{"compound": "monoclinic Mg3PdIn", "space_group": "C2/m", "system": "(110) face, film 8.3 angstroms in thickness", "method": "DFT (PBEsol)", "work function [eV]": 3.71}